First-principles data

[PBE+D3(BJ)] trigonal RbAgBr2 (P-3m1, No. 164): effective mass of electrons = 0.29 m_0